Computed values

Compound; Symmetry; Case; Functional; Remark; Result; observed
rutile VO2; P42/mnm; -; DFT (PBEsol); -; "length of lattice vector a 4.538 Å; cell length c 2.805 Å; D_calc 4.769 g/cc; average distance from each atom to its closest neighbor 1.905 Å; shortest O–X distance (X in the first shell) 1.905 Å; distance from O to its farthest first-shell neighbor 1.919 Å"; a = 4.54 Å (rutile, X-ray diffraction), density 4.65 g/cm³ (tetragonal, theoretical density)
InBNP; P3m1; -; DFT (PBEsol); -; bulk elastic modulus 136 GPa; -
HfSSe; P3m1; uniaxially strained by +3% along [0001]; GW (G0W0@PBE); -; computed energy gap 1.3 eV; -
PbSbAsO6; P312; +2.4% biaxial strain in the (0001) plane, other dimensions held; PET-OMAD-S (machine-learned potential); -; "energy difference ΔE with respect to the unstrained lattice 16.27 meV atom⁻¹; mean biaxial stress (tension positive) 7.456 GPa"; -
boron arsenide; P63/mmc; -; revTPSS; -; formation enthalpy 0.9 eV per atom; -
SnCdO2; P4/nmm; at p = 1.5 GPa; optB88-vdW; -; directionally averaged hole effective mass (harmonic mean) 0.843 m_e; -
HfFeO3; R-3; -; hybrid DFT (HSE06); -; highest spin magnetic moment among all atomic sites 3.507 μ_B; -
Ga4TeSeS2; P3m1; -; PBE+D3(BJ); -; lowest Γ-point phonon frequency excluding acoustic modes (imaginary reported as negative) 23.43 cm^-1; -
Ga3AlP4; P-43m; -2.4% (001) biaxial strain; GFN1-xTB (tight binding); -; volume per atom 22 Å³ per atom; -
platinum(IV) sulfide; -; two-dimensional structure; WC; -; computed lowest direct bandgap 1.841 eV; -
InCu2ScO4; P-3m1; -3% (0001) biaxial strain; DFT-LDA; doubtful; directionally averaged hole effective mass (harmonic mean) 1.068 m_e; -
Ag5Li3O4; C2/m; -; DFT (PBEsol); -; "D_calc 6.031 g/cc; average distance from each atom to its closest neighbor 1.904 Å; length of lattice vector a 10.23 Å; lattice parameter b 6.382 Å; cell length c 7.268 Å; β angle of the conventional unit cell 133.6 degrees"; -